{"compound": "Zr3V2Ge3", "space_group": "P63/mcm", "method": "DFT (r2SCAN)", "net magnetic moment [μB/atom]": 0.0}
{"compound": "NaCa2Cl5", "space_group": "Cmcm", "method": "DFT (r2SCAN)", "net magnetic moment [μB/atom]": 0.0}
{"compound": "Fe6Ti4O15", "space_group": "P-1", "method": "r2SCAN+U", "net magnetic moment [μB/atom]": 0.0}
{"compound": "Hf2CoIn", "space_group": "C2/m", "method": "DFT (r2SCAN)", "net magnetic moment [μB/atom]": 0.0}
{"compound": "Bi2Sn2Te2S3", "space_group": "P-3m1", "method": "r2SCAN+rVV10", "net magnetic moment [μB/atom]": 0.0}
{"compound": "AlAsO3", "space_group": "R-3", "method": "DFT (r2SCAN)", "net magnetic moment [μB/atom]": 0.0}
{"compound": "Li3SbSe4", "space_group": "I-42m", "method": "DFT (r2SCAN)", "net magnetic moment [μB/atom]": 0.0}
{"compound": "ordered Hg0.5Cd0.5Se0.5S0.5", "space_group": "Cc", "method": "r2SCAN+rVV10", "net magnetic moment [μB/atom]": 0.0}